Calculated properties

r2SCAN+rVV10 gives RhBi$_2$ (space group No. 58) a reflectivity (450 nm) of 59 %, a reflectivity (550 nm) of 55 %, a reflectivity (633 nm) of 51 % and a reflectivity (650 nm) of 51 %.

HSE06 hybrid DFT predicts that Rb$_2$LiInH$_6$ (space group No. 225) has a theoretical energy gap of 2.04 eV.

r2SCAN meta-GGA predicts that filled skutterudite Fe4TbP12 has an imaginary part of the interband dielectric function at 0.5 eV of 16, an imaginary part of the interband dielectric function at 0.75 eV of 5.2, an imaginary part of the interband dielectric function at 1 eV of 3.9, an imaginary part of the interband dielectric function at 1.25 eV of 1.5, an imaginary part of the interband dielectric function at 1.5 eV of 2.9 and an imaginary part of the interband dielectric function at 2 eV of 15.

r2SCAN meta-GGA predicts that Sc$_2$RuGa$_8$ (space group No. 123) has an ω$_p$ of 4.63 eV, a Fermi velocity v$_F$ (rms) of 6.89 ×10⁵ m/s, a bulk resistivity × electron mean free path of 16.8 ×10⁻¹⁶ Ω m², a minimum unscreened plasma frequency of 4.16 eV, a ħω_p (max) of 4.84 eV and a product of resistivity and electron mean free path along the most favourable axis of 15.4 ×10⁻¹⁶ Ω m².

r2SCAN meta-GGA gives Ti3Mn5B2 (space group P4/mbm) a heat of formation of -0.34 eV per atom.

r2SCAN+U gives TiVO$_3$ (space group No. 148) a 15 component of the elastic stiffness tensor in Voigt notation of 17.1 GPa.

r2SCAN+rVV10 gives CuPSe$_4$ (space group No. 15) a K$_0$ of 17 GPa.

r2SCAN+U gives MgFe2O2(BO3) (space group Pbam) a m$_e$*[001] of 20 m0.

r2SCAN meta-GGA gives La$_6$PtAu$_2$N (space group No. 14) a saturation magnetisation μ_0M_s of 0.018 T and a spin polarization at the Fermi level of -7 %.

r2SCAN meta-GGA gives Tb$_3$Si$_2$S$_8$I (space group No. 15) an effective electron mass at 7° to the [10$\bar{1}$] direction of 0.83 m0, an electron effective mass m$_e$* along the b direction of 2.0 m0 and an effective electron mass at 16° to the [101] direction of 2.5 m0.

HSE06 hybrid DFT gives Ga$_2$TeSe$_2$ (space group No. 9) a theoretical direct band gap of 1.91 eV, a theoretical E$_{gap}$ with SO coupling of 1.75 eV and a theoretical lowest direct bandgap including spin-orbit interaction of 1.75 eV.

r2SCAN meta-GGA predicts that ScZrCo (space group Cm) has a 46 component of the elastic stiffness tensor in Voigt notation of 0.0 GPa.

r2SCAN meta-GGA predicts that Ti4NiCu (space group P4/mmm) has a total magnetic moment per atom of 0.00 μB per atom.

r2SCAN meta-GGA predicts that Y3CuAl3Ge2 (space group P-62m) has a K$_0$ of 89 GPa.

r2SCAN meta-GGA gives Li$_2$AgZrF$_8$ (space group No. 82) a theoretical energy gap of 0.87 eV.

r2SCAN+rVV10 shifted to the HSE06 gap gives Tl9GdTe6 (space group I4/m) an ordinary refractive index at 589 nm of 5.14 and a c-axis refractive index at 589 nm of 5.42.

r2SCAN meta-GGA predicts that K2EuF5 (space group Pnma) has an electron occupation of the 3p subshell per potassium atom of 6.0, a centre of gravity of the occupied K 3p states with respect to the top of the valence band of -10.67 eV, an electron occupation of the 5d subshell per europium atom of 1.0, a centre of gravity of the occupied Eu 5d states with respect to the top of the valence band of -3.19 eV, an electron occupation of the 4f subshell per europium atom of 6.1 and a centre of gravity of the occupied Eu 4f states with respect to the top of the valence band of -0.57 eV.

r2SCAN+rVV10 gives HgP$_2$ (space group No. 194) a 11 component of the elastic stiffness tensor in Voigt notation of 120 GPa, a 12 component of the elastic stiffness tensor in Voigt notation of 24.0 GPa, a 13 component of the elastic stiffness tensor in Voigt notation of 10.3 GPa, a 33 component of the elastic stiffness tensor in Voigt notation of 32.9 GPa and a 44 component of the elastic stiffness tensor in Voigt notation of 5.4 GPa.

r2SCAN meta-GGA predicts that MgZrRh (space group No. 129) has an imaginary part of the interband dielectric function at 0.5 eV of 77, an imaginary part of the interband dielectric function at 0.75 eV of 51, an imaginary part of the interband dielectric function at 1 eV of 33, an imaginary part of the interband dielectric function at 1.25 eV of 24, an imaginary part of the interband dielectric function at 1.5 eV of 20 and an imaginary part of the interband dielectric function at 2 eV of 21.

r2SCAN meta-GGA gives Sc$_4$Rh$_3$Al (space group No. 123) a heat of formation of -0.88 eV per atom.

r2SCAN meta-GGA gives Ce2MnO2Te2 (space group C2/m) a theoretical direct band gap of 0.71 eV and a theoretical E$_{gap}$ with SO coupling of 0.64 eV.

r2SCAN+rVV10 shifted to the HSE06 gap gives Cs$_3$K$_2$CuSb$_2$ (space group No. 166) an ordinary refractive index at 589 nm of 2.89 and a c-axis refractive index at 589 nm of 3.46.

r2SCAN+U predicts that KUSi$_2$O$_7$ (space group No. 127) has a ⟨q$_{Bader}$⟩(K) of 0.90 e, a ⟨q$_{Bader}$⟩(U) of 2.98 e, a ⟨q$_{Bader}$⟩(Si) of 3.34 e and a ⟨q$_{Bader}$⟩(O) of -1.51 e.

r2SCAN meta-GGA predicts that ScHfPTe (space group R3m) (remark: metallic, and in good metals electrons carry most of the heat) has a bulk modulus divided by modulus of rigidity of 1.69, a longitudinal wave velocity of 4.79 km s⁻¹, a v$_t$ of 2.76 km s⁻¹, a Debye velocity of 3.06 km s⁻¹, a Debye temperature of 329 K and a minimum phonon thermal conductivity of 0.75 W/(m K).

r2SCAN meta-GGA gives 193Ir Mössbauer spectroscopy of Ti$_2$VIr (space group No. 123) a δ$_{IS}$ (Ir, rel. to Ir metal) of 1.38 mm/s.

r2SCAN meta-GGA gives MgTiRhAl (space group No. 216) an average Bader volume of Mg of 5.4 Å³, an average Bader volume of Ti of 11.4 Å³, an average Bader volume of Rh of 30.9 Å³ and an average Bader volume of Al of 12.7 Å³.

r2SCAN meta-GGA gives LiAgRhF$_5$ (space group No. 15) an average Bader volume of Li of 3.0 Å³, an average Bader volume of Ag of 19.7 Å³, an average Bader volume of Rh of 11.9 Å³ and an average Bader volume of F of 13.8 Å³.

r2SCAN meta-GGA gives Ni$_2$FeSe$_4$ (space group No. 12) a saturation magnetisation μ_0M_s of 0.17 T and a spin polarization at the Fermi level of -63 %.

r2SCAN+rVV10 gives Ba$_3$LaS$_4$ (space group No. 65) a real permittivity ε′ at 633 nm of 2.3 and an imaginary relative permittivity (2nk) at 633 nm of 0.55.

HSE06 hybrid DFT gives KFeNbTe$_3$ (space group No. 11) a theoretical energy gap of 0.23 eV.

r2SCAN meta-GGA predicts that Zr$_5$ZnSb$_3$ (space group No. 193) has a heat of formation of -0.81 eV per atom.

r2SCAN+rVV10 gives Ca$_2$SbAt (space group No. 166) an electron occupation of the 5s subshell per antimony atom of 1.8, a centre of gravity of the occupied Sb 5s states with respect to the top of the valence band of -7.96 eV, an electron occupation of the 5p subshell per antimony atom of 5.0, a centre of gravity of the occupied Sb 5p states with respect to the top of the valence band of -0.95 eV, an electron occupation of the 6p subshell per astatine atom of 5.7 and a centre of gravity of the occupied At 6p states with respect to the top of the valence band of -3.60 eV.